## CuCr4AlSe8 (F-43m)
mBJ results
net magnetic moment μ: 0.86 Bohr magnetons per atom

## Ta2WMoN4 (P3m1), at 8 GPa
r2SCAN-L results
calculated bandgap energy: 0.00 eV

## Mn2NbS4 (C2/m), constrained to the Mn2VS4 lattice
r²SCAN results
average DOS within approximately ±0.2 eV of the Fermi level: 0.268 states/eV per atom
spin polarization around the Fermi energy: 27.15 %
highest spin magnetic moment among all atomic sites: 4.159 Bohr magnetons

## Ba2CoOsO6 (Fm-3m)
GGA-PBEsol results
remark: not the ground state
average DOS within approximately ±0.2 eV of the Fermi level: 0.822 states/eV per atom
spin polarization around the Fermi energy: 22.28 %
GH: 58.56 GPa
isotropic Young's modulus in the Voigt–Reuss–Hill (VRH) scheme: 155.6 GPa
highest spin magnetic moment among all atomic sites: 2.547 Bohr magnetons
νH: 0.329